Q: What does DFT (r2SCAN) give for monoclinic YAu2(SO4)4 in C2/m, no. 12?
A: The band gap pressure coefficient is -1.8 meV/GPa, the calculated ∂Eg/∂(ln V) is 0.07 eV, the calculated logarithmic volume derivative of the minimum direct bandgap is 0.20 eV and the bulk modulus −V(∂P/∂V) is 37.6 GPa.

Task: estimate the DFT (r2SCAN) result for orthorhombic NaYb(CO3)F2 in Pnma, no. 62.
Answer: band gap pressure coefficient 21.3 meV/GPa, calculated ∂Eg/∂(ln V) -1.61 eV, calculated logarithmic volume derivative of the minimum direct bandgap -1.27 eV, volume dependence of the magnetic moment, ∂ln m/∂ln V 0.03 and bulk modulus −V(∂P/∂V) 75.5 GPa

Task: estimate the DFT (r2SCAN) result for orthorhombic La2SiO4Se in Pbcm, no. 57.
Answer: band gap pressure coefficient 37.7 meV/GPa, calculated ∂Eg/∂(ln V) -3.90 eV, calculated logarithmic volume derivative of the minimum direct bandgap -4.68 eV and bulk modulus −V(∂P/∂V) 103 GPa

Q: What does DFT (r2SCAN) give for hexagonal Li2B10H10 in P6422, no. 181?
A: The band gap pressure coefficient is -43.4 meV/GPa, the calculated ∂Eg/∂(ln V) is 0.77 eV, the calculated logarithmic volume derivative of the minimum direct bandgap is 0.77 eV and the bulk modulus −V(∂P/∂V) is 17.7 GPa.

Task: estimate the DFT (r2SCAN) result for triclinic MoSb2O6 in P-1, no. 2.
Answer: band gap pressure coefficient -88.2 meV/GPa, calculated ∂Eg/∂(ln V) 4.14 eV, calculated logarithmic volume derivative of the minimum direct bandgap 4.15 eV and bulk modulus −V(∂P/∂V) 46.9 GPa

Q: What does r²SCAN+U give for trigonal FeTiRuO6 in P-31c, no. 163?
A: The band gap pressure coefficient is -6.9 meV/GPa, the calculated ∂Eg/∂(ln V) is 1.32 eV, the volume dependence of the magnetic moment, ∂ln m/∂ln V is 0.25 and the bulk modulus −V(∂P/∂V) is 191 GPa.

Task: estimate the r²SCAN+rVV10 result for tetragonal ordered Ba0.5Sr0.5S in P4/mmm, no. 123.
Answer: band gap pressure coefficient -40.1 meV/GPa, calculated ∂Eg/∂(ln V) 2.00 eV, calculated logarithmic volume derivative of the minimum direct bandgap 2.00 eV and bulk modulus −V(∂P/∂V) 49.9 GPa

Q: What does DFT (r2SCAN) give for triclinic SrAgW2O8 in P-1, no. 2?
A: The band gap pressure coefficient is 15.2 meV/GPa, the calculated ∂Eg/∂(ln V) is -0.80 eV, the calculated logarithmic volume derivative of the minimum direct bandgap is -0.26 eV, the volume dependence of the magnetic moment, ∂ln m/∂ln V is -0.09 and the bulk modulus −V(∂P/∂V) is 52.5 GPa.

Task: estimate the r²SCAN+rVV10 result for rhombohedral TbH2Br in R-3m, no. 166 (remark: 4f levels left out).
Answer: band gap pressure coefficient -20.3 meV/GPa, calculated ∂Eg/∂(ln V) 0.68 eV, calculated logarithmic volume derivative of the minimum direct bandgap 0.28 eV and bulk modulus −V(∂P/∂V) 33.7 GPa

Q: What does r²SCAN+U give for clinopyroxene SrMnGe2O6?
A: The band gap pressure coefficient is -11.5 meV/GPa, the calculated ∂Eg/∂(ln V) is 1.16 eV, the calculated logarithmic volume derivative of the minimum direct bandgap is 1.16 eV, the volume dependence of the magnetic moment, ∂ln m/∂ln V is 0.03 and the bulk modulus −V(∂P/∂V) is 101 GPa.

Q: What does DFT (r2SCAN) give for La6TeO12 in R-3?
A: The band gap pressure coefficient is 21.9 meV/GPa, the calculated ∂Eg/∂(ln V) is -2.83 eV, the calculated logarithmic volume derivative of the minimum direct bandgap is -2.60 eV and the bulk modulus −V(∂P/∂V) is 130 GPa.

Q: What does r²SCAN+rVV10 give for hexagonal Na3Bi in P63/mmc, no. 194?
A: The band gap pressure coefficient is 109 meV/GPa, the calculated ∂Eg/∂(ln V) is -2.14 eV, the calculated logarithmic volume derivative of the minimum direct bandgap is -2.14 eV and the bulk modulus −V(∂P/∂V) is 19.5 GPa.

Task: estimate the r²SCAN+rVV10 result for rhombohedral Ag3Bi3ZrSe8 in R-3m, no. 166.
Answer: band gap pressure coefficient -27.4 meV/GPa, calculated ∂Eg/∂(ln V) 1.52 eV, calculated logarithmic volume derivative of the minimum direct bandgap 3.01 eV and bulk modulus −V(∂P/∂V) 55.5 GPa

Task: estimate the DFT (r2SCAN) result for orthorhombic Sm2TiO5 (remark: 4f levels left out).
Answer: band gap pressure coefficient 11.1 meV/GPa, calculated ∂Eg/∂(ln V) -1.57 eV, calculated logarithmic volume derivative of the minimum direct bandgap -1.52 eV and bulk modulus −V(∂P/∂V) 141 GPa

Task: estimate the r²SCAN+U result for BiMnO(PO4) in P21/c.
Answer: band gap pressure coefficient -19.3 meV/GPa, calculated ∂Eg/∂(ln V) 1.51 eV, volume dependence of the magnetic moment, ∂ln m/∂ln V 0.01 and bulk modulus −V(∂P/∂V) 78.4 GPa

Task: estimate the DFT (r2SCAN) result for monoclinic Sr6ZnNb2O12 in C2/m, no. 12.
Answer: band gap pressure coefficient -16.8 meV/GPa, calculated ∂Eg/∂(ln V) 2.07 eV and bulk modulus −V(∂P/∂V) 123 GPa

Task: estimate the r²SCAN+rVV10 result for monoclinic Rb2CeSc2Se6 in C2/m, no. 12.
Answer: band gap pressure coefficient 12.7 meV/GPa, calculated ∂Eg/∂(ln V) -0.43 eV, calculated logarithmic volume derivative of the minimum direct bandgap -0.53 eV and bulk modulus −V(∂P/∂V) 33.9 GPa

Q: What does r²SCAN+U give for monoclinic LaBi3Fe4O12 in Pm, no. 6?
A: The band gap pressure coefficient is 4.1 meV/GPa, the calculated ∂Eg/∂(ln V) is -0.74 eV, the calculated logarithmic volume derivative of the minimum direct bandgap is -0.65 eV, the volume dependence of the magnetic moment, ∂ln m/∂ln V is 0.11 and the bulk modulus −V(∂P/∂V) is 178 GPa.

Q: What does r²SCAN+U give for 8H-BaMnO3 in P63/mmc, no. 194?
A: The band gap pressure coefficient is 29.6 meV/GPa, the calculated ∂Eg/∂(ln V) is -3.32 eV, the calculated logarithmic volume derivative of the minimum direct bandgap is -2.86 eV, the volume dependence of the magnetic moment, ∂ln m/∂ln V is 0.38 and the bulk modulus −V(∂P/∂V) is 112 GPa.

Task: estimate the r²SCAN+rVV10 result for orthorhombic PbTe in Cmcm, no. 63.
Answer: band gap pressure coefficient -82.2 meV/GPa, calculated ∂Eg/∂(ln V) 2.40 eV, calculated logarithmic volume derivative of the minimum direct bandgap 2.77 eV and bulk modulus −V(∂P/∂V) 29.1 GPa
In experiments on PbTe (6-coordinated, Fm-3m), the bulk modulus is 38.9 GPa. In experiments on PbTe (Fm-3m), the pressure slope of the gap is -70 meV/GPa.

Q: What does r²SCAN+U give for LaY3Cr4O12 in Pm?
A: The band gap pressure coefficient is 6.2 meV/GPa, the calculated ∂Eg/∂(ln V) is -1.24 eV, the calculated logarithmic volume derivative of the minimum direct bandgap is -1.40 eV, the volume dependence of the magnetic moment, ∂ln m/∂ln V is 0.25 and the bulk modulus −V(∂P/∂V) is 201 GPa.

Task: estimate the DFT (r2SCAN) result for rhombohedral PtSi64 in R-3m, no. 166.
Answer: band gap pressure coefficient -13.5 meV/GPa, calculated ∂Eg/∂(ln V) 1.31 eV and bulk modulus −V(∂P/∂V) 97.1 GPa

Task: estimate the r²SCAN+U+rVV10 result for monoclinic C4H12CoO9 in Cc, no. 9.
Answer: band gap pressure coefficient -123 meV/GPa, calculated ∂Eg/∂(ln V) 3.04 eV, calculated logarithmic volume derivative of the minimum direct bandgap 3.04 eV, volume dependence of the magnetic moment, ∂ln m/∂ln V 0.00 and bulk modulus −V(∂P/∂V) 24.6 GPa

Task: estimate the r²SCAN+rVV10 result for monoclinic ordered In0.5Al0.5Se in C2/c, no. 15.
Answer: band gap pressure coefficient -226 meV/GPa, calculated ∂Eg/∂(ln V) 4.97 eV, calculated logarithmic volume derivative of the minimum direct bandgap 7.05 eV and bulk modulus −V(∂P/∂V) 22.0 GPa

Task: estimate the DFT (r2SCAN) result for cubic CsMoF7 in Pa-3, no. 205.
Answer: band gap pressure coefficient -2.2 meV/GPa, calculated ∂Eg/∂(ln V) 0.03 eV, calculated logarithmic volume derivative of the minimum direct bandgap -0.15 eV and bulk modulus −V(∂P/∂V) 16.0 GPa

Task: estimate the DFT (r2SCAN) result for orthorhombic CaPdP2O7 in Imma, no. 74.
Answer: band gap pressure coefficient -27.1 meV/GPa, calculated ∂Eg/∂(ln V) 2.05 eV, calculated logarithmic volume derivative of the minimum direct bandgap 1.99 eV and bulk modulus −V(∂P/∂V) 75.6 GPa

Task: estimate the DFT (r2SCAN) result for rhombohedral Ca3TeO6 in R3, no. 146.
Answer: band gap pressure coefficient 73.1 meV/GPa, calculated ∂Eg/∂(ln V) -7.88 eV, calculated logarithmic volume derivative of the minimum direct bandgap -8.87 eV and bulk modulus −V(∂P/∂V) 108 GPa

Q: What does r²SCAN+rVV10 give for monoclinic InAlTe3 in Cc, no. 9?
A: The band gap pressure coefficient is 16.4 meV/GPa, the calculated ∂Eg/∂(ln V) is -0.43 eV, the calculated logarithmic volume derivative of the minimum direct bandgap is -2.01 eV and the bulk modulus −V(∂P/∂V) is 25.9 GPa.

Task: estimate the r²SCAN+U result for triple perovskite Sr3NiTa2O9.
Answer: band gap pressure coefficient -28.1 meV/GPa, calculated ∂Eg/∂(ln V) 4.60 eV, calculated logarithmic volume derivative of the minimum direct bandgap 4.64 eV, volume dependence of the magnetic moment, ∂ln m/∂ln V -0.07 and bulk modulus −V(∂P/∂V) 164 GPa

Q: What does DFT (r2SCAN) give for rhombohedral Rb3(CO3)F in R-3c, no. 167?
A: The band gap pressure coefficient is 160 meV/GPa, the calculated ∂Eg/∂(ln V) is -4.66 eV, the calculated logarithmic volume derivative of the minimum direct bandgap is -4.66 eV and the bulk modulus −V(∂P/∂V) is 29.1 GPa.

Task: estimate the DFT (r2SCAN) result for orthorhombic ReO2 in Pbcn, no. 60.
Answer: band gap pressure coefficient -8.2 meV/GPa, calculated ∂Eg/∂(ln V) 2.39 eV, calculated logarithmic volume derivative of the minimum direct bandgap 1.61 eV, volume dependence of the magnetic moment, ∂ln m/∂ln V 2.71 and bulk modulus −V(∂P/∂V) 291 GPa

Q: What does r²SCAN+rVV10 give for C13H16N2O2S in P-1?
A: The band gap pressure coefficient is -19.3 meV/GPa, the calculated ∂Eg/∂(ln V) is 0.22 eV, the calculated logarithmic volume derivative of the minimum direct bandgap is 0.21 eV and the bulk modulus −V(∂P/∂V) is 11.3 GPa.